crystal	space group	system	observed	method	remark	result
Sr3TiAl2O9	P-3m1	(0001) plane strained biaxially by +1%	-	HSE06 hybrid DFT	-	average volume per atom 11.4 Å^3/atom
Sc2SiTe	R-3m	(10-10) plane strained biaxially by +2%	-	HSE03+SOC	-	computed band-gap energy 0.00 eV
Ca2CuO3 (dicalcium cuprate)	Immm	-3% [100] uniaxial strain	-	mTASK	-	density of states within about 0.2 eV of the Fermi energy 0.106 states/eV per atom
YZr2N3	P-3m1	-	-	PET-OMat-S (machine-learned potential)	-	formation energy -1.83 eV atom⁻¹
NbRuAs	F-43m	-	-	DFT-LDA	doubtful: the gap is so narrow that the bands may be inverted	electron effective mass m* 0.27 m0
Al2P2Se5S	Cm	-	-	r²SCAN+D3(BJ)	-	density ρ 3.569 g/cm³; ⟨dNN⟩ 2.340 Å; a 16.98 Å; lattice parameter b 3.418 Å; c-axis lattice parameter 10.03 Å; interaxial angle β in the conventional cell 119.8 °
Cr3Co6InGa2	Immm	-	-	GGA-PBEsol	-	average volume per atom 11.7 Å^3/atom
Cs3KMoWO8	P3m1	-	-	HSE06 hybrid DFT	-	formation energy -2.17 eV atom⁻¹
TaVPt6	Cmmm	-	-	HSE06 hybrid DFT	-	mixing enthalpy with respect to I4/mmm VPt3 and I4/mmm TaPt3 3.281 meV/atom; VRH Poisson's ratio 0.306; vL (polycrystal) 4.710 km s⁻¹; transverse acoustic velocity vT in polycrystalline form 2.488 km s⁻¹; θD^el 334.7 K
CsYHgF6	P312	+1% uniaxial strain along [0001]	-	r2SCAN meta-GGA	-	average volume per atom 22.6 Å^3/atom
geikielite (magnesium titanium trioxide)	-	-	band gap 3.7 eV (geikielite)	DD-r²SCANH	-	computed minimum vertical band gap 5.986 eV
CH2ClF (Freon 31)	P21	1 GPa	-	rVV10	-	lowest optical phonon frequency at Γ (imaginary shown as negative) 67.56 cm⁻¹